Calculated properties

an antiparallel bilayer of CaCl$_2$ in the CdI$_2$ structure undergoing interlayer sliding from AbC AcB to AbC BaC stacking (sites lettered from the bottom, anions in capitals) was studied in r²SCAN+rVV10 (remark: not checked against measurements), where its energy per unit length of a shear soliton (FK model) equals 0.459 eV/nm, its tensile domain wall energy (Frenkel-Kontorova model) equals 0.720 eV/nm and its FK-model width of a tensile domain boundary equals 4.51 nm. Within r²SCAN+rVV10, a bilayer of GaSe-type GaInS2 (S-Ga-In-S from the bottom) on GaSe-type GaInS2 (S-In-Ga-S from the bottom) sliding from AbbA BccB to AbbA CaaC stacking (sites lettered from the bottom, anions in capitals) (remark: not checked against measurements) is found to have an energy per unit length of a shear soliton (FK model) of 0.710 eV/nm, a tensile domain wall energy (Frenkel-Kontorova model) of 1.188 eV/nm and a FK-model width of a tensile domain boundary of 6.25 nm.